First-principles data

unpassivated a-HfO₂ slab without adsorbates, RuO4 adsorbed, slab cell with a surface area of 1.19 nm²; optB88-vdW//r2SCAN+rVV10 (remark: not checked against measurements; one patch of a glass that a learned potential made); molecular adsorption energy (negative if bound): -1.33 eV